[optB88-vdW] Cs2Rb2AuI2Br (Cmmm) (remark: doubtful: it includes the strain energy of another functional's geometry): energy of mixing from Cs2Rb2AuBr3 and Cs2Rb2AuI3 in the Cmmm structure = 6.283 meV/atom